Calculated properties

Formula, Space group, Case, Functional, Remark, Result
Ag₄HgGe₂S₇, "Cc, monoclinic", -, "HSE06 with spin-orbit coupling where it matters, over all directions", -, electron effective mass 0.20 electron masses
Cs₂HfCl₄F₂, "C2/m, monoclinic", -, the Bethe-Salpeter equation for an X-ray absorption spectrum (on r²SCAN's bands), -, cross-section at the first peak of the F K edge by the Bethe-Salpeter equation 1.74 Mb
In₃Se₄, "R3̄m, rhombohedral", "wavelength: 633, thickness: 10", PBEsol, -, yellowness b* -3; chroma C* 4; share of sunlight that a flat surface absorbs 59 %; transmittance of daylight through a film 10 nm thick 40 %; width of the hyperbolic range of photon energy 0.63 eV; contrast of the reflectance between polarisations at 633 nm 3 points
La₃Ir₃Si₂, "Pnma, orthorhombic", -, r²SCAN, -, shear modulus 31 GPa; Young's modulus 82 GPa
TaZn₂, "P6₃/mmc, hexagonal", -, r²SCAN, -, formation energy -0.16 eV per atom
LaInO, P4/nmm, temperature: 300, Boltzmann equation in r²SCAN, "without scattering by electrons; metallic, and in good metals electrons carry most of the heat; the lattice part leaves out scattering by electrons, so may be too high", mean lattice thermal conductivity in r2SCAN at 300 K 2.29 W/(m K); lattice thermal conductivity in its worst direction at 300 K by the Boltzmann equation in r2SCAN 0.99 W/(m K); ratio of the best direction's lattice thermal conductivity to the worst's at 300 K by the Boltzmann equation in r2SCAN 2.96
Mg₂Cd₃TeS₄, "Cmc2₁, orthorhombic", (5 3 0)-oriented surface, r²SCAN, -, surface energy 0.44 J/m²
PbNiF₆, "R3̄, rhombohedral", -, r²SCAN, -, free path beyond which half of the heat is carried at 300 K by the Boltzmann equation in r2SCAN 27.4 nm; share of the heat-carrying phonons' scattering that is by four-phonon collisions at 300 K by the Boltzmann equation in r2SCAN 10.7 %
NdNiPt₂Si, "P4mm, tetragonal", -, r²SCAN, -, shear modulus 73 GPa; Young's modulus 192 GPa
cubic perovskite BaMoO₃, "Pm3̄m, cubic", "wavelength: 633, thickness: 10", "PBEsol, for the best-conducting or the mean polarisation", -, energy of the lowest plasmon for the best-conducting or the mean polarisation 2.28 eV
Li₈Pr₇Ge₁₀, "Cmmm, orthorhombic", -, r²SCAN, -, width of the hyperbolic range of photon energy 0.00 eV; chroma C* 1; lightness L* 74; redness a* 0.00; yellowness b* 1; least plasma energy over polarisations 1.16 eV
GaCrO₃, "R3̄, rhombohedral", (0001)-oriented surface, r²SCAN, -, surface energy 1.19 J/m²